Computed values

| Formula | Space group | System | Functional | Result | measured |
|---|---|---|---|---|---|
| B1 Be1 Li1 N2 | Cmme | - | r2SCAN | ρ_calc 1.84 g/cm³; energy relative to competing phases 81 meV atom⁻¹; atomization energy per atom 5.31 eV per atom | - |
| Cu1 Ge1 Li1 | Amm2 | - | r2SCAN | ρ_calc 5.70 g/cm³; atomization energy per atom 3.32 eV per atom; D(E_F) 0.213 per eV per atom | - |
| HgP2 | Pna21 | - | r2SCAN+rVV10 | formation energy per atom 0.00 eV per atom | - |
| Cu1 F6 Ti1 | P-1 | - | r2SCAN | formation energy per atom -2.98 eV per atom | - |
| Be2 Co2 Ni1 | I4/mmm | - | r2SCAN | formation energy per atom -0.25 eV per atom | - |
| Co3 Mn2 Sb2 | R3m | - | PBE | net spin moment 1.29 Bohr magnetons per atom | Co1.5MnSb (alloy, L2_1/C1_b): saturation moment per atom 1.4 μB |
| Cl2 O4 Sr1 | Ccce | - | r2SCAN+rVV10 | net spin moment 0.00 Bohr magnetons per atom | - |
| K1 S3 Ta1 | Pna21 | - | r2SCAN+rVV10 | ρ_calc 4.23 g/cm³; energy relative to competing phases 2 meV atom⁻¹; atomization energy per atom 4.99 eV per atom | - |
| Ga1 Ge2 Rh1 Ru1 | P-4c2 | - | r2SCAN | formation energy per atom -0.44 eV per atom | - |
| CsMo2F7 | P4/mmm | transition: Néel | r2SCAN+U fit to orders | Curie–Weiss temperature Θ_CW from exchange parameters fitted to magnetic orderings -273 K; magnon bandwidth from energy mapping 47 meV; spin-wave velocity v_sw from exchange constants fitted to different magnetic orders 18.4 km/s | - |
| B1 Pt2 Sm1 | P6222 | - | PBE | ρ_calc 13.45 g/cm³; energy relative to competing phases -63 meV atom⁻¹; D(E_F) 0.25 per eV per atom | - |
| As1 Br5 Mg2 Mn2 | Cmmm | - | r2SCAN+U+rVV10 | formation energy per atom -1.16 eV per atom | - |
| Ba2 Cr1 O6 Ru1 | R3m | - | r2SCAN | formation energy per atom -2.39 eV per atom | - |
| Cs1 Sc1 Se5 Zn3 | R3m | - | r2SCAN | V/N 25.4 Å3/atom | - |
| K2 Pt3 S4 | Fmmm | - | HSE06 | formation energy per atom -0.86 eV per atom | - |
| Sr3Zr2O5(O2)2 | Cmc21 | - | r2SCAN+rVV10 | ρ_calc 5.25 g/cm³; energy relative to competing phases 42 meV atom⁻¹; atomization energy per atom 6.14 eV per atom | - |